Calculated properties

amorphous In-Ga-O with In:Ga = 1:5, Ga atom (bonded to 4 O; 3.11 Å from the defect) at interstitial H (charge -1; as H on metal; nearest metals Ga at 1.7 Å, In at 2.0 Å, Ga at 3.1 Å, Ga at 3.2 Å and Ga at 3.2 Å) | HSE06 on r²SCAN geometries (remark: such values missed their lab check; a learned potential made the glass; usually not the lowest form at this charge; includes a lasting rearrangement of the glass) | quadrupole coupling C_Q of ⁷¹Ga: 19.7 MHz
adsorbate-free Cu$_2$O(111), ordered monolayer of the thiol C2H6S (R-SH → RS* + H*, R = ethyl, H* on a surface anion), surface density 4.84 molecules per nm², 3 in each cell | r²SCAN+rVV10 on rev-vdW-DF2 geometries (remark: not checked against measurements; a non-stoichiometric surface may be more stable; the molecules pull a cation off the surface, and may etch it) | reaction energy per molecule (from the uncoated surface and the gas, negative if favourable): -1.94 eV
α-quartz silica [P3$_2$21], $\mathrm{Mg_{i}}$ | r²SCAN | distance from the Mg atom to its nearest neighbour, O (charge +2): 2.01 Å | distance from the Mg atom to its nearest neighbour, O (charge 0): 1.83 Å
CH$_2$CHCO* → CHCHCO* + H* on Ru(0001) | r²SCAN+rVV10//rev-vdW-DF2 (remark: not checked against measurements) | reaction energy (each species adsorbed separately): -0.40 eV
Rh(111) (clean surface), N atom (bonded to N, and to Rh of the surface) of intact adsorbed N2, surface coverage 1.01 nm⁻² | r²SCAN ΔSCF on r²SCAN+rVV10 geometries (remark: not checked against measurements) | core-level N 1s binding-energy shift (relative to N bonded to N in gaseous N2, after adding the adsorbate-free surface's work function): -4.20 eV | initial-state part of the N 1s shift (relative to N bonded to N in gaseous N2, after adding the adsorbate-free surface's work function): 1.15 eV | final-state (screening) part of the N 1s shift (relative to N bonded to N in gaseous N2, after adding the adsorbate-free surface's work function): -5.35 eV
reaction MoO(OH)* + H* → MoO* + H$_2$O* on Si-terminated tetragonal MoSi$_2$(112) | rev-vdW-DF2 (remark: this method missed its lab check; the saddle is only one stage's, and another may be higher; DFT didn't follow the whole path) | activation barrier from the separately adsorbed reactants: 1.52 eV
gaseous Pt(acnac)2, acnac: 4-methylamino-3-penten-2-onato | PBE0-D3(BJ) | Pt-N distance (centre to ligand): 2.024 Å | Pt-O distance (centre to ligand): 1.983 Å | intrinsic atomic orbital charge on the central Pt: 0.76 e | Bader charge on the central Pt: 0.89 e
a 5-atom Mo cluster on bare RuAl(110), lowest heaped or upright form | PBEsol | shortest Mo-Mo distance within the cluster: 2.43 Å | shortest distance to a surface Ru atom: 2.48 Å | net Bader charge on the cluster: 0.16 e | net Hirshfeld spin moment on the cluster: 0.0 μB | adhesion energy against the free cluster frozen in this shape (positive if bound): 16.14 eV
the reaction HCOOH* → COOH* + H* on Cu(111) | r²SCAN+rVV10//rev-vdW-DF2 (remark: the same calculation in rev-vdW-DF2 missed its lab check) | activation barrier from the adsorbed reactant: 1.05 eV | energy of the transition state relative to the gas-phase reactant: 0.43 eV
an adlayer of NH2 on Si-terminated HfSi(210) (axes b < c < a), 1.07 nm² cell | rev-vdW-DF2 | work function (7.5 per nm²): 3.11 eV | mean Bader charge per adsorbate (7.5 per nm²): -0.63 e | work function (11.2 per nm²): 2.90 eV | mean Bader charge per adsorbate (11.2 per nm²): -0.65 e | work function (15.0 per nm²): 3.15 eV | mean Bader charge per adsorbate (15.0 per nm²): -0.62 e
the gas-phase reaction InMe2(OiPr) + H2O → InMe(OH)(OiPr) + CH4 | PBE0-D3(BJ) (remark: not checked against measurements) | reaction enthalpy at 298 K: -49.7 kJ/mol | reaction entropy at 298 K and 1 bar: -19 J/(mol K)
NbO(OH)2 → Nb(OH)2 + O (gas phase) | r²SCAN-D4//ωB97X-D3(BJ) (remark: not checked against measurements) | bond dissociation energy at 0 K: 7.40 eV
amorphous Si3N4 with 4.3 NH2 and 4.3 NH per nm², Mo(CO)6 adsorbed on a full inhibitor layer of benzotriazole (bound by benzotriazole + NH2* → C6H4N3* + NH3; 3.4 per nm²), 1.16 nm² cell | rev-vdW-DF2//r²SCAN+rVV10 (remark: not checked against measurements; one patch of a glass that a learned potential made; the slab has a lower form) | molecular adsorption energy (negative if bound): -0.50 eV
zinc-blende silicon carbide, $\mathrm{Ir_{C}}$, q = +1, defect density 1×10²⁰ cm⁻³, without phonon-carrier scattering | HSE06 (partly with r²SCAN force constants) + T-matrix and Boltzmann transport (remark: the same calculation in r2SCAN missed its lab check on dopants that give free carriers; from a small supercell, whose images affect the defect strongly) | lattice thermal conductivity at 300 K (with only the defect's mass change): 169 W/(m K)
B19 MoIr [Pmma], axes b < a < c | r²SCAN + Boltzmann transport with electron-phonon scattering (remark: this method missed its lab check on Hall coefficients for a constant mean free path; the phonons aren't converged) | ordinary weak-field Hall coefficient at 295 K (negative if electron-like) (field along a): 2.76 ×10⁻¹⁰ m³/C | ordinary weak-field Hall coefficient at 295 K (negative if electron-like) (field along b): 3.49 ×10⁻¹⁰ m³/C | ordinary weak-field Hall coefficient at 295 K (negative if electron-like) (field along c): 2.01 ×10⁻¹⁰ m³/C | ordinary weak-field Hall coefficient at 295 K (negative if electron-like) (averaged over directions): 2.75 ×10⁻¹⁰ m³/C | phonon-limited Hall mobility at 295 K (from the means over directions): 24 cm²/(V s)
SiF$_3$–OSi(OH)$_2$F + H$_3$O⁺(aq) (Si–O acid hydrolysis, SiO$_2$ cluster model), with 3 extra explicit water molecules and 1 M etchant, via an associative route other than the lowest route identified | LC-ωPBE-D3(BJ)/SMD//B3LYP-D4 (remark: this method missed its lab check; probably too high, as the hydronium must stay beside the bond) | Gibbs energy barrier at 25 °C (largest rise from the reactants or any minimum reached first): 78.0 kJ/mol